How well do first-principles methods describe MgF2 (Pbcn)?

Bulk modulus. Calculations give 88.06 GPa with revPBE+D3, 84.09 GPa with CHGNet 0.3.0 (machine-learned potential), 94.72 GPa with PBEsol and 102 GPa with r2SCAN. Measurements give 69 GPa (α-PbO2 type).